Computed values

compound	symmetry	functional	result
Ca5PbTe6	C2/m	r2SCAN+rVV10	formation energy -1.68 eV per atom
Zr2C	Pnma	DFT-r2SCAN	interband ε2 (3 eV) 11; interband ε2 (5 eV) 9.7